At the PBEsol level, Al_Hf in a stack of (010)-oriented m-HfO2 between (001)-oriented TiN electrodes with an O excess of 7.5 nm⁻² (3.4 Å from the electrode's outer plane at interface 1, in the monoclinic HfO2, at a site bonded to 7 O, 9.4×10¹³ per cm²) (remark: one site in one model; the defect moves or rebonds away from this site; includes a wider rearrangement of the stack; another form of the defect shifts it differently; only its sign was checked against measurements) shows a shift of the metal/oxide barrier for electrons (positive toward higher effective work function) of 0.06 eV.